Simulation summary

β-gallium oxide (C2/m, monoclinic), complex of H in an interstitial position and a Li-for-Ga substitution, charge 0, spin 1/2, on the Ga site with 4 O at a mean 1.84 Å, about C1 symmetry, nucleus: O with 2 Ga at 1.89 to 2.00 Å and 1 Li at 1.90 Å, with the most spin / HSE06 / principal ¹⁷O hyperfine value (smallest in size) 64.2 MHz / principal ¹⁷O hyperfine value (middle in size) 67.0 MHz / principal ¹⁷O hyperfine value (largest in size) -311 MHz / core-polarization part of the isotropic ¹⁷O hyperfine coupling 107 MHz
zircon-type hafnium silicate, complex of a vacant O site and an Al-for-Si substitution, charge 0, spin 1/2, about Cs symmetry, nucleus: O with 1 Al at 1.72 Å and 2 Hf at 2.11 to 2.13 Å, 1.72 Å from the atom with the most spin / HSE06 / principal ¹⁷O hyperfine value (smallest in size) -26.8 MHz / principal ¹⁷O hyperfine value (middle in size) -27.2 MHz / principal ¹⁷O hyperfine value (largest in size) -51.7 MHz / core-polarization part of the isotropic ¹⁷O hyperfine coupling 5.80 MHz
corundum (alumina), Be-for-Al substitution, charge +2, spin 3/2, about C3 symmetry, nucleus: O with 3 Al at 1.89 to 2.00 Å, with the most spin, mean of 3 alike / HSE06 / principal ¹⁷O hyperfine value (smallest in size) 20.4 MHz / principal ¹⁷O hyperfine value (middle in size) 22.7 MHz / principal ¹⁷O hyperfine value (largest in size) -97.0 MHz / core-polarization part of the isotropic ¹⁷O hyperfine coupling 34.2 MHz
monoclinic hafnium oxide, complex of an Y-for-Hf substitution and a Lu-for-Hf substitution, charge -1, spin 1/2, about C1 symmetry, nucleus: O with 2 Hf at 1.99 to 2.11 Å and 1 Y at 2.17 Å, 2.92 Å from the atom with the most spin / HSE06 (remark: this charge is never the stable one) / principal ¹⁷O hyperfine value (smallest in size) -0.77 MHz / principal ¹⁷O hyperfine value (middle in size) -1.07 MHz / principal ¹⁷O hyperfine value (largest in size) -14.6 MHz / core-polarization part of the isotropic ¹⁷O hyperfine coupling 3.68 MHz
HfZrO4 (HZO) (Pc, monoclinic), complex of a W-for-Hf substitution and an Al-for-Hf substitution, polar orthorhombic phase, Hf and Zr in alternate (001) planes, charge -2, spin 3/2, about C1 symmetry, nucleus: O with 1 Zr at 2.11 Å, 1 W at 2.13 Å and 1 Hf at 2.14 Å, 2.13 Å from the atom with the most spin / HSE06 / principal ¹⁷O hyperfine value (smallest in size) -1.14 MHz / principal ¹⁷O hyperfine value (middle in size) 1.62 MHz / principal ¹⁷O hyperfine value (largest in size) 5.18 MHz / core-polarization part of the isotropic ¹⁷O hyperfine coupling 1.18 MHz
MgO (magnesium oxide) (Fm-3m, cubic), complex of a vacant Mg site and a F-for-O substitution, charge +2, spin 3/2, about C2v symmetry, nucleus: O with 6 Mg at 2.08 to 2.14 Å, 2.93 Å from the atom with the most spin, mean of 4 alike / HSE06 (remark: HSE06, which gave the structure, may spread the hole too far) / principal ¹⁷O hyperfine value (smallest in size) 1.10 MHz / principal ¹⁷O hyperfine value (middle in size) 1.10 MHz / principal ¹⁷O hyperfine value (largest in size) -4.44 MHz / core-polarization part of the isotropic ¹⁷O hyperfine coupling 1.48 MHz
monoclinic ZrO2 (P21/c), Ti on Zr's site next to a vacancy of O, charge +1, spin 1/2, on the O site with 3 Zr at a mean 2.09 Å, about C1 symmetry, nucleus: O with 1 Ti at 2.02 Å and 3 Zr at 2.15 to 2.27 Å, 2.02 Å from the atom with the most spin / HSE06 / principal ¹⁷O hyperfine value (smallest in size) 2.61 MHz / principal ¹⁷O hyperfine value (middle in size) 3.05 MHz / principal ¹⁷O hyperfine value (largest in size) -6.31 MHz / core-polarization part of the isotropic ¹⁷O hyperfine coupling 0.84 MHz
alpha-quartz silica (P3_221, trigonal), complex of a P-for-Si substitution and a Hf-for-Si substitution, charge 0, spin 1/2, about C1 symmetry, nucleus: O with 1 P at 1.60 Å and 1 Si at 1.64 Å, 1.6 Å from the atom with the most spin / HSE06 (remark: this charge is never the stable one) / principal ¹⁷O hyperfine value (smallest in size) -37.5 MHz / principal ¹⁷O hyperfine value (middle in size) -37.7 MHz / principal ¹⁷O hyperfine value (largest in size) -54.5 MHz / core-polarization part of the isotropic ¹⁷O hyperfine coupling 3.45 MHz
tetragonal strontium titanate (I4/mcm, tetragonal), Au-for-Ti substitution, charge 0, spin 1/2, about C1 symmetry, nucleus: O with 1 Ti at 1.83 Å, 1 Au at 2.15 Å and 3 Sr at 2.56 to 2.80 Å, 2.15 Å from the atom with the most spin / HSE06 (remark: this charge is never the stable one; some of the distortion may be the host's own) / principal ¹⁷O hyperfine value (smallest in size) -87.5 MHz / principal ¹⁷O hyperfine value (middle in size) -87.7 MHz / principal ¹⁷O hyperfine value (largest in size) -171 MHz / core-polarization part of the isotropic ¹⁷O hyperfine coupling 23.2 MHz
rutile germanium dioxide (P4_2/mnm, tetragonal), Hg-for-Ge substitution, charge 0, spin 1, about D2h symmetry, nucleus: O with 2 Ge at 1.84 Å and 1 Hg at 2.06 Å, 2.06 Å from the atom with the most spin, mean of 2 alike / HSE06 / principal ¹⁷O hyperfine value (smallest in size) -30.4 MHz / principal ¹⁷O hyperfine value (middle in size) -31.0 MHz / principal ¹⁷O hyperfine value (largest in size) -80.6 MHz / core-polarization part of the isotropic ¹⁷O hyperfine coupling 13.4 MHz
InGaZnO4 (IGZO) (P2/m, monoclinic), Au-for-Ga substitution, Ga and Zn ordered in rows, charge -1, spin 1/2, about Cs symmetry, nucleus: O with 1 Au at 2.07 Å and 3 In at 2.17 to 2.21 Å, 2.07 Å from the atom with the most spin / HSE06 / principal ¹⁷O hyperfine value (smallest in size) -28.6 MHz / principal ¹⁷O hyperfine value (middle in size) -28.7 MHz / principal ¹⁷O hyperfine value (largest in size) -66.8 MHz / core-polarization part of the isotropic ¹⁷O hyperfine coupling 10.1 MHz
hexagonal La2O3 (P-3m1), Cu on La's site, charge +2, spin 1, about C1 symmetry, nucleus: O with 3 La at 2.28 to 2.36 Å, 3.23 Å from the atom with the most spin / HSE06 (remark: a lower, rearranged state exists) / principal ¹⁷O hyperfine value (smallest in size) 0.76 MHz / principal ¹⁷O hyperfine value (middle in size) -0.83 MHz / principal ¹⁷O hyperfine value (largest in size) -10.7 MHz / core-polarization part of the isotropic ¹⁷O hyperfine coupling 3.71 MHz